rhombohedral CaZnAsI (No. 160) | PW91+U | calculated Eg (direct) 1.250 eV
Ir2Ni2GeSi (P-6m2) | MACE-MPA-0 (machine-learned potential) | ΔEf -0.29 eV/atom
monoclinic Ge4S2SeTe (No. 6) | LDA | ΔEf -0.23 eV/atom
trigonal LaScO3 (No. 156), at p = 8 GPa | AM05 | electron effective mass m* 1.07 m0